DFT results

Crystal & Space group & Theory & Result \\
\hline
HfCoAl3 & Pnma & r2SCAN & dip position in the reflection spectrum 560 nm; dip reflectance 44 % \\
trigonal NiTlAtO6 & P312, trigonal & r2SCAN+U & saturation magnetic polarisation J_s 0.20 T; Fermi-level spin polarization 86 % \\
monoclinic InCoY & C2/m, monoclinic & r2SCAN & nearest-neighbour spacing d(Co–Co) 2.31 Å; nearest-neighbour Co–In distance 2.65 Å; nearest-neighbour Y–Co distance 2.70 Å \\
Y5ON4 & Immm & r2SCAN & nearest-neighbour Y–N distance 2.36 Å; nearest-neighbour Y–O distance 2.43 Å \\